a mean-field microkinetic model on RPBE//rev-vdW-DF2 (worse than guessing on published processes) run on (EtCp)Ir(CO)2/O3 thermal ALD process for Ir on Ir(111), doses: 10 Pa for 2 s then 100 Pa for 10 s, with 5 s purges (remark: this model missed its lab check; the precursor already loosens a ligand as it lands; the model has no sink for the precursor's carbon, so any that stays limits growth; saturation is unsure, as dense layers rebuild the surface; etching, with solid C favoured; that may be false, as this functional puts deposition too far uphill; etching may be this functional's error) finished: net number of Ir atoms deposited per unit area per cycle at 100 °C = -1.7 atoms/nm², net number of Ir atoms deposited per unit area per cycle at 200 °C = -5.8e+06 atoms/nm², net number of Ir atoms deposited per unit area per cycle at 300 °C = -5.3e+06 atoms/nm²